First-principles data

Crystal & Symmetry & Method & Mean interband ε2 from 800 to 2500 nm \\
\hline
trigonal V4W3Ru2 intermetallic & P-3m1 & r²SCAN & 56 \\
rhombohedral LaNi2RuGa4 intermetallic & R-3m & r²SCAN & 26 \\